Calculated properties

Sr3CaNi2W2O12 (P1) by HSE → calculated band gap 4.39 eV